Simulation summary

formula & symmetry & system & functional & relative permittivity ε$_{r}$ (static, AMSET input) & effective polar phonon energy [meV] \\
\hline
ordered Mg$_{0.8}$Zn$_{0.2}$Se & P2$_{1}$ & temperature: 900, bands: hse06, carriers: electrons, doping: 19 & phonons at Γ and the response to a field (r2SCAN+rVV10) & 7.1 & 39 \\
Cd2SeS & R3m & - & phonons at Γ and the response to a field (r2SCAN+rVV10) & 9.5 & 31 \\
BeGeP$_{2}$ & I$\bar{4}$2d & temperature: 300, bands: hse06, carriers: holes, doping: 19 & phonons at Γ and the response to a field (r2SCAN) & 10.7 & 46 \\
CdSiAsP & I2$_{1}$2$_{1}$2$_{1}$ & - & phonons at Γ and the response to a field (r2SCAN) & 12.9 & 32 \\
Sr$_{4}$ZrN$_{4}$ & P$\bar{1}$ & - & phonons at Γ and the response to a field (r2SCAN+rVV10) & 16.1 & 47 \\
Sc$_{3}$InS$_{6}$ & C2/c & temperature: 600, bands: hse06, carriers: holes, doping: 19 & phonons at Γ and the response to a field (r2SCAN+rVV10) & 19.7 & 41 \\
LiZn2InTe4 & I-42m & - & phonons at Γ and the response to a field (r2SCAN+rVV10) & 9.9 & 23 \\
Na$_{2}$AuP & Cmcm & - & phonons at Γ and the response to a field (r2SCAN) & 21.8 & 23 \\
ordered In$_{1.5}$Ga$_{0.5}$O$_{3}$ & R$\bar{3}$ & - & phonons at Γ and the response to a field (r2SCAN) & 11.4 & 70 \\
Rb$_{2}$CrO$_{4}$ & Pnma & - & phonons at Γ and the response to a field (r2SCAN) & 6.6 & 24 \\
NaBeSb & P6$_{3}$/mmc & - & phonons at Γ and the response to a field (r2SCAN+rVV10) & 12.4 & 24 \\
ordered CdTe$_{0.25}$S$_{0.75}$ & Pmn2$_{1}$ & - & phonons at Γ and the response to a field (r2SCAN+rVV10) & 9.4 & 31 \\